formula  symmetry  functional  volume per atom [A^3/atom]
Bi<sub>3</sub>Sr<sub>4</sub>Li<sub>4</sub>Sb  I4mm  HSE12  28.8
Zn<sub>5</sub>AuNi<sub>6</sub>  P2/m  r2SCAN+rVV10  11.9
TlPbCsBr<sub>6</sub>  P312  SevenNet-0 (machine-learned potential)  45.5
Rh<sub>3</sub>Ru  I4/mmm  r2SCAN-L  14.0